Compound, Symmetry, System, Theory, Result
Al3CoRhIr, Pmm2, -, DFT-PBEsol, lattice parameter a 2.946 Å; b 4.149 Å; lattice parameter c 12.43 Å
Ni2IrSc4, R-3m, -, DFT (r2SCAN), lattice parameter a 4.456 Å; lattice parameter c 21.76 Å
ScInGaN3, Cc, "Y substituting for Sc, 1 in 6", DFT (r2SCAN), lattice parameter a 10.34 Å; b 5.958 Å; lattice parameter c 5.383 Å; mean dopant–neighbour distance over the 4 closest atoms 2.237 Å; relative variation of the volume per atom 1.301 %
Mg9Si5, P63/m, "Zn substituting for Mg (4-fold site), 1 in 18", DFT (r2SCAN), lattice parameter a 7.095 Å; lattice parameter c 12.26 Å; mean dopant–neighbour distance over the 4 closest atoms 2.638 Å; relative variation of the volume per atom -1.424 %
Al6CoSi2, P31m, "Si-site Ge, 1 in 12", DFT (r2SCAN), lattice parameter a 6.561 Å; lattice parameter c 3.656 Å; mean dopant–neighbour distance over the 9 closest atoms 2.715 Å; relative variation of the volume per atom 0.337 %
A15 V3Au, Pm-3n, "Sc substituting for V, 1 in 24", DFT (r2SCAN), lattice parameter a 4.866 Å; mean dopant–neighbour distance over the 14 closest atoms 2.886 Å; relative variation of the volume per atom 1.589 %
V2Zr3C5, C2/m, -, DFT (r2SCAN), lattice parameter a 10.56 Å; b 3.193 Å; lattice parameter c 7.755 Å
VWGeSi3, Amm2, "Hf substituting for W, 1 in 6", DFT (r2SCAN), lattice parameter a 4.543 Å; b 4.554 Å; lattice parameter c 7.944 Å; mean dopant–neighbour distance over the 10 closest atoms 2.680 Å; relative variation of the volume per atom 1.626 %